First-principles data

Within PBEsol, orthorhombic magnesium gallium selenide (space group Cmcm) (remark: without LO-TO splitting) is found to have a highest zone-center phonon of 240 cm-1.
monoclinic Sn3Ge3S3Te2Se (space group Cm) was studied in r2SCAN (remark: doubtful), where its electron effective mass equals 0.22 m_e.
monoclinic aluminum niobate (space group P2/c) (+2% biaxial strain parallel to (100)) was studied in PBEsol (remark: without LO-TO splitting), where its highest zone-center phonon equals 818 cm-1.
orthorhombic InAl5P6 (space group C222) was studied in optPBE-vdW, where its volume equals 21.8 Å³/atom.
Within r2SCAN, orthorhombic In2Te (space group Cmcm) (remark: without LO-TO splitting) is found to have a highest zone-center phonon of 110 cm-1.
Within PET-OMat-S (machine-learned potential), VWP2 (space group P-3m1) is found to have a formation energy of -0.61 eV/atom.
Within PBEsol, tetragonal La2CuAl7 (space group P4mm) is found to have a resistivity from phonons at 300 K (in the basal plane) of 30.34 μΩ cm, a resistivity from phonons at 300 K (along c) of 36.49 μΩ cm, an electron-phonon coupling constant λ of 0.247 and an electrons' mean free path at 300 K of 9.730 nm.
rhombohedral ScZn2SbO6 (space group R3) was studied in r2SCAN, where its lattice constant a equals 5.230 Å, its lattice constant c equals 14.04 Å, its density equals 5.894 g/cm³, its mean distance to the nearest neighbour equals 1.990 Å, its shortest distance from Sc to its first shell of neighbours equals 2.066 Å and its longest distance from Sc to its first shell of neighbours equals 2.158 Å.
CdO (space group Pm-3m) was studied in WC, where its formation energy equals -0.67 eV/atom. In the lab, CdO (monteponite, Fm-3m) shows a formation enthalpy of -61.7 kcal/mol (298 K).
Nb4VCrC2N4 (space group Cm) was studied in r2SCAN, where its volume equals 10.2 Å³/atom.
Within MACE-MPA-0 (machine-learned potential), K2LiSb (space group F-43m) is found to have a volume of 29.5 Å³/atom.
monoclinic Ba3Rh6Zn2Cd (space group C2/m) was studied in PET-OMat-S (machine-learned potential), where its transverse speed of sound in a polycrystal equals 1.748 km/s and its elastic Debye temperature equals 199.4 K.
trigonal CrMoSi4C6 (space group P3m1) was studied in HSE06, where its formation energy equals 0.11 eV/atom.
orthorhombic AgAlSTe (space group I212121) (lattice parameters set to AgGaSTe values) was studied in evGW@r²SCAN, where its calculated smallest direct gap equals 2.429 eV.
Within r2SCAN, cubic TiPt2Al (space group Fm-3m) (lattice parameters set to TiCu2Al values) (remark: without LO-TO splitting) is found to have a highest zone-center phonon of 347 cm-1.
monoclinic Au3CuAg2 (space group C2/m) (uniaxially strained by +3% along [010]) was studied in PBEsol+D3(BJ), where its density of states within about 0.2 eV of the Fermi level equals 0.278 states/eV per atom.
tetragonal CuAgGaBO4 (space group I-4) was studied in r2SCAN, where its volume equals 10.4 Å³/atom.
black phosphorus (uniaxially strained by -2.25% along [100]) was studied in rVV10, where its density of states within about 0.2 eV of the Fermi level equals 0.027 states/eV per atom, its energy relative to the unstrained cell equals 5.245 meV/atom and its uniaxial stress, positive in tension equals -3.724 GPa.
Within SCAN, AgCu3Ga2 (space group P3m1) is found to have a density of states within about 0.2 eV of the Fermi level of 0.282 states/eV per atom.
Within PET-OMAD-S (machine-learned potential), rhombohedral Hf2CdC (space group R3m) is found to have an elastic constant C44 of 39.38 GPa, a Poisson's ratio (Hill average) of 0.287, a longitudinal speed of sound in a polycrystal of 3.969 km/s, a transverse speed of sound in a polycrystal of 2.170 km/s and an elastic Debye temperature of 279.3 K.
tetragonal Fr2WOCl5 (space group I4mm) was studied in HSE06, where its density of states within about 0.2 eV of the Fermi level equals 0.507 states/eV per atom.
rhombohedral Mg2Zn3Al (space group R-3m) (+1.6% biaxial strain parallel to (0001)) was studied in r2SCAN, where its lattice constant a equals 5.291 Å, its density equals 4.435 g/cm³, its mean distance to the nearest neighbour equals 2.736 Å and its longest distance from Zn to its first shell of neighbours equals 2.646 Å.
Within PET-MAD-S 1.6 (machine-learned potential), rhombohedral CuInAl3GaO8 (space group R3m) (-0.5% biaxial strain parallel to (0001)) is found to have a volume of 10.1 Å³/atom.
Within r2SCAN, orthorhombic Au2Ag2In3Sn5 (space group Fmm2) is found to have a mean distance from Sn to its 4 nearest neighbours of 2.888 Å.
Within PBEsol, triclinic RbInBr6 (space group P1) is found to have a bulk modulus of 6 GPa.
Within PET-OMat-S (machine-learned potential), tetragonal Sr2Se3 (space group I41md) (at a pressure of 3 GPa) is found to have a volume of 26.8 Å³/atom.
Ga3Al2BAs6 (space group P3m1) was studied in CAM-B3LYP, where its calculated smallest direct gap equals 3.334 eV.
Pt4InGa3Ge4 (space group P-43m) was studied in HSE06, where its calculated band gap equals 0.00 eV.
tetragonal Cd2SePo (space group I-42d) was studied in PET-MAD-S 1.6 (machine-learned potential), where its formation energy equals -0.56 eV/atom.
monoclinic HfPtSSe3 (space group Pm) was studied in rVV10, where its volume equals 23.1 Å³/atom.
trigonal TiSnS2Te2 (space group P3m1) was studied in LDA, where its density of states within about 0.2 eV of the Fermi level equals 0.391 states/eV per atom.
H2AsPZrO6 (space group P3) was studied in LDA, where its static dielectric constant equals 9.2.